{"compound": "H_i in a-In-Ga-Mg-O (In:Ga:Mg = 1:1:1)", "method": "DD-PBE0 + transition-state theory with r²SCAN prefactors", "remark": "a learned potential made the glass; the activation energy is too high, to judge by measurements on In-Ga-Zn oxides", "standard deviation across samples of the Arrhenius activation energy of defect diffusion, charge state +1, 100 to 400 °C [eV]": 0.34}
{"compound": "interstitial H in amorphous In-W oxide (In:W = 5:1)", "method": "HSE06 (relaxed in HSE06) + transition-state theory with r²SCAN prefactors", "remark": "a learned potential made the glass; the activation energy is too high, to judge by measurements on In-Ga-Zn oxides", "standard deviation across samples of the Arrhenius activation energy of defect diffusion, charge state +1, 100 to 400 °C [eV]": 0.24}
{"compound": "V_O defect in amorphous In-Ga-Zn oxide, In/Ga/Zn = 3/1/2", "method": "HSE06 (relaxed in HSE06) + transition-state theory with r²SCAN prefactors", "remark": "a learned potential made the glass; not checked against measurements", "standard deviation across samples of the Arrhenius activation energy of defect diffusion, charge state +2, 100 to 400 °C [eV]": 0.23}
{"compound": "interstitial H in amorphous In-Ti oxide (In:Ti = 5:1)", "method": "r²SCAN + transition-state theory", "remark": "a learned potential made the glass; the activation energy is too high, to judge by measurements on In-Ga-Zn oxides", "standard deviation across samples of the Arrhenius activation energy of defect diffusion, charge state +1, 100 to 400 °C [eV]": 0.16}
{"compound": "hydrogen interstitial (H_i) in amorphous In-Si oxide with In:Si = 5:1", "method": "HSE06 + transition-state theory with r²SCAN prefactors", "remark": "a learned potential made the glass; the activation energy is too high, to judge by measurements on In-Ga-Zn oxides", "standard deviation across samples of the Arrhenius activation energy of defect diffusion, charge state +1, 100 to 400 °C [eV]": 0.18}